{"formula": "CaNiO₂", "sg": "R3̄m", "xc": "r²SCAN+U", "bulk modulus B0 [GPa]": 155}